First-principles data

r²SCAN run on Hf2WZn (P4/mmm) finished: wavelength (dip in reflectance) = 480 nm, reflectance (dip in reflectance) = 42 %
r²SCAN run on B2 La3 N3 Pt2 (I4/mmm, tetragonal) finished: wavelength (dip in reflectance) = 560 nm, reflectance (dip in reflectance) = 26 %
r²SCAN run on Cu1 La2 Zn1 (Fm-3m, cubic) finished: wavelength (dip in reflectance) = 660 nm, reflectance (dip in reflectance) = 54 %
r²SCAN run on Ac1 Cu1 La1 S4 (P2_1/m, monoclinic) finished: wavelength (dip in reflectance) = 630 nm, reflectance (dip in reflectance) = 20 %
r²SCAN run on Ag1 Ge1 Se4 Sn2 (P2/m, monoclinic) finished: wavelength (dip in reflectance) = 440 nm, reflectance (dip in reflectance) = 52 %
r²SCAN run on Al1 Fe1 Mn2 (P4mm, tetragonal) finished: wavelength (dip in reflectance) = 510 nm, reflectance (dip in reflectance) = 50 %
r²SCAN run on Ru5 Sc1 Zr4 (P4/mmm, tetragonal) finished: wavelength (dip in reflectance) = 470 nm, reflectance (dip in reflectance) = 47 %
r²SCAN run on YRh4CuSn2 (R-3m) finished: wavelength (dip in reflectance) = 740 nm, reflectance (dip in reflectance) = 45 %
r²SCAN+rVV10 run on Y6AgTe5 (C2/m) finished: wavelength (dip in reflectance) = 460 nm, reflectance (dip in reflectance) = 21 %
r²SCAN run on Y8CTe4S3 (R-3m) finished: wavelength (dip in reflectance) = 400 nm, reflectance (dip in reflectance) = 24 %
r²SCAN run on Al2 Ba1 Cu2 (I4/mmm, tetragonal) finished: wavelength (dip in reflectance) = 530 nm, reflectance (dip in reflectance) = 56 %
r²SCAN run on Ir3 Pd1 Sc4 (P4/mmm, tetragonal) finished: wavelength (dip in reflectance) = 410 nm, reflectance (dip in reflectance) = 29 %
r²SCAN run on FeCo5 (Cmmm) finished: wavelength (dip in reflectance) = 620 nm, reflectance (dip in reflectance) = 47 %
r²SCAN run on ScHfRh2 (P4/mmm) finished: wavelength (dip in reflectance) = 490 nm, reflectance (dip in reflectance) = 32 %
r²SCAN run on Ba2 Ga4 Ge3 In1 (P-4m2, tetragonal) finished: wavelength (dip in reflectance) = 620 nm, reflectance (dip in reflectance) = 56 %
r²SCAN run on In1 Pd3 Ti1 (C2/m, monoclinic) finished: wavelength (dip in reflectance) = 420 nm, reflectance (dip in reflectance) = 53 %
r²SCAN run on Co1 Rh1 Si1 Ti1 (F-43m, cubic) finished: wavelength (dip in reflectance) = 420 nm, reflectance (dip in reflectance) = 49 %
r²SCAN run on C1 Ga1 Nb1 V1 (P6_3mc, hexagonal) finished: wavelength (dip in reflectance) = 690 nm, reflectance (dip in reflectance) = 46 %
r²SCAN run on B2 C1 La1 Ni1 Rh1 (I-4m2, tetragonal) finished: wavelength (dip in reflectance) = 620 nm, reflectance (dip in reflectance) = 48 %
r²SCAN run on B2 Hf2 Ir1 (P4/mbm, tetragonal) finished: wavelength (dip in reflectance) = 400 nm, reflectance (dip in reflectance) = 41 %
r²SCAN run on C2 Mg1 Sn1 Ti4 (P-6m2, hexagonal) finished: wavelength (dip in reflectance) = 460 nm, reflectance (dip in reflectance) = 39 %
r²SCAN run on Al2 Pd5 U1 (I4/mmm, tetragonal) finished: wavelength (dip in reflectance) = 620 nm, reflectance (dip in reflectance) = 44 %
r²SCAN run on Ga2 Pt2 Sr1 Zr1 (P-3m1, trigonal) finished: wavelength (dip in reflectance) = 620 nm, reflectance (dip in reflectance) = 38 %
r²SCAN+rVV10 run on Bi1 In2 (Cmcm, orthorhombic) finished: wavelength (dip in reflectance) = 630 nm, reflectance (dip in reflectance) = 73 %